{"formula": "CsScCl4", "sg": "P42/nmc", "xc": "PBEsol", "atomic volume [Å³/atom]": 37}